Calculated properties

At the CAM-B3LYP level, Ag2Al2Se2TeS (P1) (at 4 GPa) shows a calculated minimum direct energy gap of 5.141 eV. At the PET-OMAD-S+D3(BJ) (machine-learned potential) level, InPSeSn (P3m1, #156) shows an elastic stiffness constant C44 of 28.47 GPa and a Poisson's ratio (Voigt–Reuss–Hill average) of 0.260. According to HSE, kesterite Ag₂SnTe₄Zn has an average volume per atom of 32 Å³/atom. According to HSE, CuMgTiZn (F4̄3m, #216) has an average volume per atom of 15 Å³/atom. According to MS-B86bl, Y3LuB4 (Cm) (-1.6% biaxial strain in the (001) plane) has a density of electronic states g(E) within roughly 0.2 eV on either side of the Fermi level of 0.615 states/eV per atom, an E_strain of 6.087 meV atom⁻¹ and a ⟨σ∥⟩ (tension positive) of -3.218 GPa. According to GGA-PBEsol, CMo₂ (P3̄m1, #164) has a lowest zone-centre optic mode frequency (negative when imaginary) of 199.7 cm-1. At the r2SCAN+rVV10 level, Al₃HfNiRh₂Ti₂ (Amm2, #38) shows an average volume per atom of 15 Å³/atom. At the r²SCAN level, Cu₂ScY (P4/mmm, #123) shows a phonon-limited in-plane resistivity ρab at 300 K of 21.65 μΩ·cm, an e-ph resistivity at 300 K (I ∥ c) of 28.90 μΩ·cm, a λ of 0.433 and an electron mean free path λ (300 K) of 5.071 nm.